Calculated properties

formula  space group  case  experiment  method  remark  result
orthorhombic Zn2ZrO4  #74  -  -  LDA  -  theoretical band-gap energy 2.19 eV
orthorhombic InAlGa2As4  #38  -  -  r²SCAN  -  alloy formation enthalpy from the Amm2 parent compounds InAl3As4 and InGa3As4 2.908 meV per atom
monoclinic BaCaIn2AsP  #12  -  -  HSE06  -  enthalpy of formation -0.74 eV/atom
orthorhombic Ag2AsS3  #44  -  -  r²SCAN  doubtful: the average over energy may be far from the value at the Fermi level itself, and can even change the other way  electronic density of states near the Fermi level (within about 0.2 eV) 0.474 states/eV per atom
hexagonal diamond silicon  #194  +2% biaxial strain in the (11-20) plane  -  PBEsol  -  strain energy 10.43 meV per atom; average in-plane normal stress (+ tensile, − compressive) 4.072 GPa
TaGe2  I4/mmm  -  -  r²SCAN  -  enthalpy of formation -0.14 eV/atom
hexagonal cadmium sulphide  -  +1% uniaxial strain along [0001]  unstrained CdS (P63mc): static permittivity 8.9 (300 K)  r²SCAN  -  total (electronic + ionic) dielectric constant 9.0
triclinic Mn3HgTe4  #1  -  -  PBEsol+U  -  maximum spin magnetic moment on a single atom 4.566 μB
CaZrN2  R-3m  -  -  r²SCAN  without LO-TO splitting  highest phonon wavenumber at q = 0 (without LO–TO splitting) 615 cm⁻¹
HP1-silicon disulfide  -  at 2 GPa  -  r2SCAN+D3(BJ)  -  theoretical direct gap E_g,dir 3.253 eV
orthorhombic BaScLiSSe2  #63  -  -  r²SCAN  without LO-TO splitting  highest phonon wavenumber at q = 0 (without LO–TO splitting) 438 cm⁻¹
tetragonal In2GaF5  #107  +2% uniaxial strain along [110], other dimensions held  -  rVV10  -  lowest optical phonon frequency at Γ (imaginary shown as negative) 29.16 cm⁻¹
TlMgInI2Br4  C2  -  -  r²SCAN  without LO-TO splitting  highest phonon wavenumber at q = 0 (without LO–TO splitting) 236 cm⁻¹
tetragonal TiNiIrSn  #119  on the lattice of TiIrRhSn  -  HSE06  doubtful: differences from other cells or methods may come from unequal k-meshes, smearings or other settings; without LO-TO splitting  highest phonon wavenumber at q = 0 (without LO–TO splitting) 261 cm⁻¹
cubic NbIrSi  #216  -  -  optB88-vdW  -  c44 94.71 GPa; polycrystalline Poisson's ratio ν (Hill average) 0.324; polycrystalline longitudinal sound velocity 5.604 km s⁻¹; speed of sound (shear waves, polycrystal) 2.859 km s⁻¹; Debye temperature from elastic constants 366.4 K
Na2InGaS4  I-4  -  -  AK13  -  average electron effective mass 1.14 m_0
trigonal K2NaRhH6  #164  -  -  DD-RSH-CAM  -  theoretical band-gap energy 6.40 eV
Pb5SSe4  R3m  on the lattice of Hg5SSe4  -  PBEsol  without LO-TO splitting  highest phonon wavenumber at q = 0 (without LO–TO splitting) 242 cm⁻¹
trigonal Rb2LiRhBr6  #164  -  -  AM05  -  average electron effective mass 1.09 m_0
Ca5NbO6  C2/m  +1.2% uniaxial strain along [100]  -  r²SCAN  -  average volume per atom 13.1 Å³/atom
orthorhombic Ga5P4Sb  #44  -  -  PBEsol  without LO-TO splitting  highest phonon wavenumber at q = 0 (without LO–TO splitting) 375 cm⁻¹
rhombohedral NiPt3  #166  -  -  PBEsol  -  average volume per atom 14.0 Å³/atom
tetragonal Li2InAsS4  #121  -  -  PET-MAD-S 1.6 (machine-learned potential)  -  lowest optical phonon frequency at Γ (imaginary shown as negative) 57.11 cm⁻¹
hexagonal Ta4Nb3  #191  -  -  r²SCAN  -  electronic density of states near the Fermi level (within about 0.4 eV) 0.910 states/eV per atom; frequency of the highest optical mode at Γ in the computed cell 323.7 cm⁻¹